Gd3NF6 in Imm2 | DFT-r2SCAN | D_calc 7.52 g/cm^3 | energy relative to competing phases 98 meV atom⁻¹ | crystal binding energy relative to isolated atoms 6.01 eV per atom
YB2C in P4_2/mbc | r2SCAN+rVV10 | D_calc 4.74 g/cm^3 | energy relative to competing phases -12 meV atom⁻¹ | crystal binding energy relative to isolated atoms 6.80 eV per atom | electronic density of states at the Fermi level N(EF) 0.12 per eV per atom
Th2GeON in P3m1 | DFT-r2SCAN | D_calc 9.21 g/cm^3 | crystal binding energy relative to isolated atoms 6.78 eV per atom | electronic density of states at the Fermi level N(EF) 0.411 per eV per atom
Ra2AuPb in Fm-3m | DFT-PBEsol | D_calc 9.73 g/cm^3 | electronic density of states at the Fermi level N(EF) 1.01 per eV per atom
LiCo2FeO4 in I-42m | r2SCAN+U | D_calc 4.45 g/cm^3 | energy relative to competing phases 17 meV atom⁻¹
MgIr2Si2 in I4/mmm | DFT-PBEsol | D_calc 9.87 g/cm^3 | electronic density of states at the Fermi level N(EF) 0.27 per eV per atom
ordered Rb0.5K0.5Au2 in Cmcm | r2SCAN+rVV10 | D_calc 8.99 g/cm^3 | energy relative to competing phases 129 meV atom⁻¹ | crystal binding energy relative to isolated atoms 2.99 eV per atom | electronic density of states at the Fermi level N(EF) 0.30 per eV per atom
Sc3Be8P8 in P-3m1 | DFT-r2SCAN | D_calc 2.74 g/cm^3 | energy relative to competing phases 62 meV atom⁻¹ | crystal binding energy relative to isolated atoms 4.38 eV per atom | electronic density of states at the Fermi level N(EF) 0.23 per eV per atom
KNaGa2Al2 in P4mm | DFT-r2SCAN | D_calc 2.87 g/cm^3 | energy relative to competing phases 48 meV atom⁻¹ | electronic density of states at the Fermi level N(EF) 0.51 per eV per atom
CsCuO in Cmcm | rev-vdW-DF2 | D_calc 4.53 g/cm^3 | energy relative to competing phases -46 meV atom⁻¹
Li2Ge2O5 in P4/nmm | DFT-r2SCAN | D_calc 4.27 g/cm^3 | energy relative to competing phases 46 meV atom⁻¹ | crystal binding energy relative to isolated atoms 4.77 eV per atom
PdOsSb2Se2 in P21 | DFT-PBEsol | D_calc 9.57 g/cm^3 | electronic density of states at the Fermi level N(EF) 0.04 per eV per atom
Ga3Al2SiSb4 in P1 | DFT-r2SCAN | D_calc 4.69 g/cm^3 | energy relative to competing phases 65 meV atom⁻¹ | crystal binding energy relative to isolated atoms 3.18 eV per atom | electronic density of states at the Fermi level N(EF) 0.29 per eV per atom
Rb2Na3(CN2)2(N3) in Fmmm | DFT-PBEsol | D_calc 2.88 g/cm^3
Zn2SnGeN4 in Pmn2_1 | DFT-r2SCAN | D_calc 6.36 g/cm^3 | energy relative to competing phases 11 meV atom⁻¹ | crystal binding energy relative to isolated atoms 3.86 eV per atom
BaSi in Cmcm | r2SCAN+rVV10 | D_calc 4.42 g/cm^3 | energy relative to competing phases -27 meV atom⁻¹ | crystal binding energy relative to isolated atoms 4.08 eV per atom | electronic density of states at the Fermi level N(EF) 0.25 per eV per atom; vs expt.: density 4.433 g/cm³ (X-ray)
Ca2ReH6 in Fm-3m | DFT-r2SCAN | D_calc 4.61 g/cm^3 | energy relative to competing phases 12 meV atom⁻¹ | crystal binding energy relative to isolated atoms 3.32 eV per atom | electronic density of states at the Fermi level N(EF) 0.84 per eV per atom
CaYbN in P3m1 | r2SCAN+rVV10 | D_calc 5.77 g/cm^3 | energy relative to competing phases 59 meV atom⁻¹ | crystal binding energy relative to isolated atoms 4.14 eV per atom | electronic density of states at the Fermi level N(EF) 1.51 per eV per atom
KCu4S3 in Cmcm | r2SCAN+rVV10 | D_calc 4.47 g/cm^3 | energy relative to competing phases 40 meV atom⁻¹ | crystal binding energy relative to isolated atoms 3.82 eV per atom | electronic density of states at the Fermi level N(EF) 0.28 per eV per atom; vs expt.: KCu4S3 (tetragonal, P4/mmm): density 4.565 g/cm³ (X-ray density)
NaNbO3 in R-3c | r2SCAN+rVV10 | D_calc 4.64 g/cm^3 | crystal binding energy relative to isolated atoms 6.06 eV per atom; vs expt.: NaNbO3 (natroniobite): density 4.4 g/cm³ (natural mineral, specific gravity)
ScGeS3 in C2/m | r2SCAN+rVV10 | D_calc 3.23 g/cm^3 | energy relative to competing phases 50 meV atom⁻¹ | crystal binding energy relative to isolated atoms 4.74 eV per atom
ScNb2Zn2 in I4/mmm | DFT-r2SCAN | D_calc 6.79 g/cm^3 | energy relative to competing phases 143 meV atom⁻¹ | crystal binding energy relative to isolated atoms 4.07 eV per atom | electronic density of states at the Fermi level N(EF) 0.95 per eV per atom
PbGeTeO6 in P312 | DFT-r2SCAN | D_calc 6.77 g/cm^3 | energy relative to competing phases -36 meV atom⁻¹ | crystal binding energy relative to isolated atoms 4.33 eV per atom
La2PBr2 in P-3m1 | optB86b-vdW | D_calc 4.99 g/cm^3 | energy relative to competing phases -14 meV atom⁻¹ | electronic density of states at the Fermi level N(EF) 0.36 per eV per atom
Zr2PdH2 in I4/mmm | DFT-r2SCAN | D_calc 7.49 g/cm^3 | energy relative to competing phases 61 meV atom⁻¹ | crystal binding energy relative to isolated atoms 4.62 eV per atom | electronic density of states at the Fermi level N(EF) 0.64 per eV per atom
Cu3Ga5 in I4/mcm | DFT-r2SCAN | D_calc 7.48 g/cm^3 | crystal binding energy relative to isolated atoms 3.14 eV per atom | electronic density of states at the Fermi level N(EF) 0.346 per eV per atom
NaAu4Zn2 in I4/mmm | DFT-r2SCAN | D_calc 12.64 g/cm^3 | energy relative to competing phases 9 meV atom⁻¹ | crystal binding energy relative to isolated atoms 2.82 eV per atom | electronic density of states at the Fermi level N(EF) 0.19 per eV per atom
CsNb3O6(SeO3)(TeO3) in P6_3 | DFT-r2SCAN | D_calc 4.66 g/cm^3 | energy relative to competing phases -10 meV atom⁻¹ | crystal binding energy relative to isolated atoms 5.51 eV per atom
Hg2TaVS4 in R3m | DFT-PBEsol | D_calc 8.03 g/cm^3 | electronic density of states at the Fermi level N(EF) 0.55 per eV per atom
YMgCu4 in F-43m | DFT-r2SCAN | D_calc 6.62 g/cm^3 | energy relative to competing phases -33 meV atom⁻¹ | crystal binding energy relative to isolated atoms 3.79 eV per atom | electronic density of states at the Fermi level N(EF) 0.39 per eV per atom
Mn5Si3-type Zr5Si3 in P6_3/mcm | DFT-r2SCAN | D_calc 5.82 g/cm^3 | energy relative to competing phases 22 meV atom⁻¹ | crystal binding energy relative to isolated atoms 6.17 eV per atom | electronic density of states at the Fermi level N(EF) 0.37 per eV per atom; vs expt.: density 5.9 g/cm³
AlB2-type ScB2 in P6/mmm | DFT-r2SCAN | D_calc 3.67 g/cm^3 | energy relative to competing phases -463 meV atom⁻¹ | crystal binding energy relative to isolated atoms 6.37 eV per atom | electronic density of states at the Fermi level N(EF) 0.28 per eV per atom; vs expt.: density 3.67 g/cm³ (hexagonal)